PtRu2Ta [P4/mmm] by r²SCAN -> quadrupole coupling size (Ru) 10.1 MHz, highest NQR line (Ru) 2.78 MHz, field gradient Vzz (Pt) -2.31 ×10²¹ V/m², field gradient's asymmetry (Pt) 0.00
LaAgHg [P-6m2] by r²SCAN -> field gradient Vzz (Hg) 39.1 ×10²¹ V/m², field gradient's asymmetry (Hg) 0.00, quadrupole coupling size (Hg) 366 MHz, highest NQR line (Hg) 183 MHz
FeIrScZr [F-43m], 193Ir Mössbauer parameters by r²SCAN -> quadrupole splitting (Ir) -0.39 mm/s, field gradient Vzz (Ir) -2.50 ×10²¹ V/m², field gradient's asymmetry (Ir) 0.00
LaO3V [Imma] by r²SCAN -> Curie Weiss temperature 66 K [measured: LaO3V (Pnma): Curie-Weiss temperature -665 K]